C2 Tc1 Ti1 in P63/mmc, no. 194 | r2SCAN (remark: the magnetic order is undecided) | net moment: 0.11 μB/atom
Al1 H1 Se1 in P3m1, no. 156 | r²SCAN+rVV10 | net moment: 0.00 μB/atom